crystal	space group	system	theory	remark	result	experiment
ordered AgMg₀.₅Hg₀.₅AsS₃	P1	-	LDA	-	hole effective mass m_h* harmonically averaged over directions 0.687 m_0	-
SnO₂	P3₂21	-	PBEsol	doubtful	hole effective mass m_h* harmonically averaged over directions 3.930 m_0	-
pyrochlore In₂Ge₂O₇	-	+3.6% biaxial strain parallel to (001), zero out-of-plane strain	PBEsol	doubtful	hole effective mass m_h* harmonically averaged over directions 1.713 m_0	-
YInGaN₃	C2/m	-	r2SCAN	-	hole effective mass m_h* harmonically averaged over directions 0.680 m_0	-
AgSbCl₄	C2/m	-	PBE+D3(BJ)	doubtful	hole effective mass m_h* harmonically averaged over directions 2.158 m_0	-
8H-SiC	-	+1.6% uniaxial strain parallel to [11̄00]	GFN1-xTB (tight binding)	-	hole effective mass m_h* harmonically averaged over directions 0.851 m_0	unstrained SiC (phase not stated): hole mass 1 m_e
Cs2NaYCl6	Fm-3m	at 1 GPa	PBEsol	doubtful	hole effective mass m_h* harmonically averaged over directions 1.640 m_0	-
NbVO₅	Cm	-	PBE	-	hole effective mass m_h* harmonically averaged over directions 2.039 m_0	-
ordered W₀.₅Mo₀.₅S₂	R3m	-	PBE+D3(BJ)	-	hole effective mass m_h* harmonically averaged over directions 0.660 m_0	-
Al2AsSb	P-4m2	-	LDA	-	hole effective mass m_h* harmonically averaged over directions 0.177 m_0; Voigt–Reuss–Hill shear modulus 36.78 GPa; Hill-averaged Young's modulus 92.61 GPa; elastic stiffness constant C11 120.3 GPa; elastic stiffness constant C12 25.20 GPa	-
TaNb₂VO₁₀	Pm	external pressure of 6 GPa	PBE	-	hole effective mass m_h* harmonically averaged over directions 2.322 m_0	-
wurtzite-derived MgGeN₂	-	-2.25% biaxial strain parallel to (001), zero out-of-plane strain	PBEsol+D3	-	hole effective mass m_h* harmonically averaged over directions 0.632 m_0; elastic strain energy 14.66 meV per atom; average in-plane stress (tensile positive) -9.263 GPa	-
In₆GaP₇	R3m	-	PBE	-	hole effective mass m_h* harmonically averaged over directions 0.140 m_0	-
Li₂CdSiO₄	C2/m	-1.2% (001) biaxial strain	PBE	-	hole effective mass m_h* harmonically averaged over directions 1.268 m_0; elastic strain energy 1.960 meV per atom; average in-plane stress (tensile positive) -2.666 GPa	-
ordered Hf₀.₂₅Zr₀.₂₅Ti₀.₅S₂	Pm	-3.6% (001) biaxial strain	GFN1-xTB (tight binding)	doubtful: it relaxed to a cell whose proportions differ from the given one's by over 8%	hole effective mass m_h* harmonically averaged over directions 0.723 m_0; elastic strain energy 21.64 meV per atom; average in-plane stress (tensile positive) -5.461 GPa	-
ordered BiSeI₀.₅Cl₀.₅	Pmn2₁	at the lattice parameters of Bi₂S₂ICl	r2SCAN+D3(BJ)	doubtful	hole effective mass m_h* harmonically averaged over directions 0.942 m_0	-
SiO₂	I4/mmm	-	PBE	doubtful	hole effective mass m_h* harmonically averaged over directions 1.737 m_0	-
In2GaAlP4	P-4m2	+1% biaxial strain in the (001) plane	PBEsol	-	hole effective mass m_h* harmonically averaged over directions 0.205 m_0; elastic strain energy 1.455 meV per atom; average in-plane stress (tensile positive) 1.042 GPa	-
ordered W₀.₅Mo₀.₅S₁.₅Se₀.₅	Cm	+1.5% (100) biaxial strain	r2SCAN+rVV10	-	hole effective mass m_h* harmonically averaged over directions 0.626 m_0	-
Al4B3P7	Cm	-	PBE	doubtful	hole effective mass m_h* harmonically averaged over directions 0.353 m_0	-
cubic BaTiO₃	-	external pressure of 2 GPa	LDA	doubtful	hole effective mass m_h* harmonically averaged over directions 1.077 m_0	-
HfSnO4	Pmma	-1.5% biaxial strain in the (100) plane	r2SCAN+D3(BJ)-ATM	-	hole effective mass m_h* harmonically averaged over directions 3.918 m_0; elastic strain energy 6.629 meV per atom; average in-plane stress (tensile positive) -3.567 GPa	-
NaSc₂FeO₆	R3̄	-	r2SCAN	doubtful	hole effective mass m_h* harmonically averaged over directions 3.531 m_0	-
SnHfO2S	P4/mmm	at 4 GPa	PBEsol	-	hole effective mass m_h* harmonically averaged over directions 0.102 m_0	-